DFT results

r²SCAN run on Si2CGe (space group I-42d), -2.25% biaxial strain parallel to (001) finished: mean atomic volume = 14.5 Å3/atom